Calculated properties

Within HSE06+D3(BJ), In<sub>2</sub>Ga<sub>2</sub>Se<sub>3</sub>Te (space group Pm, #6) is found to have a mean atomic volume of 27.1 Å^3/atom.
NbWNi<sub>2</sub>Ge<sub>2</sub> (space group Pmn2<sub>1</sub>, #31) was studied in GGA-PBEsol, where its mean atomic volume equals 13.6 Å^3/atom.
Within HISS, a neutral Mo vacancy in ZrMo2N3 (space group P63/mcm) (36-atom cell) is found to have a near-Fermi-level density of states (DOS, window half-width ≈ 0.4 eV) of 0.290 states/eV per atom.
a (010)-oriented KMnCl<sub>3</sub> surface (space group P2<sub>1</sub>/m, #11) (7.8 Å slab) was studied in EV93 (remark: not the ground state), where its net spin moment equals 1.00 Bohr magnetons per atom.
Co<sub>Pt</sub> in Mg<sub>5</sub>Rh<sub>2</sub>Pt (space group Pbam, #55) (1 out of 4) was studied in optPBE-vdW, where its near-Fermi-level density of states (DOS, window half-width ≈ 0.4 eV) equals 0.438 states/eV per atom.
CuAgCl<sub>8</sub> (space group C2, #5) was studied in r2SCAN+rVV10, where its calculated band gap equals 0.00 eV.
Within PET-OMat-S (machine-learned potential), a neutral Si vacancy (site 2 of 3) in Mn3Fe8Si5 (space group Pm-3m) (32-atom cell, from the pure elements) is found to have an energy of formation of 3.96 eV.
Within rVV10, NbMoS3Se (space group Pm) (remark: without LO-TO splitting) is found to have a maximum zone-center phonon frequency (no LO-TO splitting) of 368 cm^-1.
Within GGA-PBEsol, a (11-20)-oriented Ru<sub>6</sub>Pt surface (space group R-3m, #166) (6.7 Å slab) is found to have a workfunction of 4.62 eV.
CuAgCdGeSTe<sub>3</sub> (space group P1, #1) was studied in HSE, where its mean atomic volume equals 28.0 Å^3/atom.
ordered Ge<sub>1.5</sub>Si<sub>3.5</sub>C (space group Cm, #8) was studied in MS0, where its near-Fermi-level density of states (DOS, window half-width ≈ 0.4 eV) equals 0.030 states/eV per atom.
Sb<sub>Mg</sub> in Mg<sub>2</sub>CdZn<sub>2</sub>Te<sub>5</sub> (space group I-4m2, #119) (1 out of 6) was studied in r²SCAN (remark: doubtful: the cells may differ in a second way, such as a distortion that only some of them made, so their differences needn't come from the stated change), where its mean dopant–neighbour distance over the 4 closest atoms equals 3.080 angstrom.